Crystal  Space group  Method  Result
monoclinic NiP2  C2/c  DFT (r2SCAN)  hole effective mass mh* at 2° from the (100) normal 0.22 m_e; hole effective mass at 2° from the c axis 3.5 m_e; m*h,b 4.7 m_e
Sr(SH)2  P-3m1  r2SCAN+rVV10  mh* (ab plane) 1.1 m_e; hole effective mass along [001] 2.4 m_e
ScYO2Te  P21/m, No. 11  DFT (r2SCAN)  m*h,b 0.21 m_e; hole effective mass at 6° from the c* axis 1.5 m_e; m* of holes at 6° from the a-axis 8.7 m_e
Sr2YWO6  P21/c  r2SCAN+U  hole effective mass at 11° from the c* axis 3.0 m_e; m*h,b 4.6 m_e; m* of holes at 11° from the a-axis 10 m_e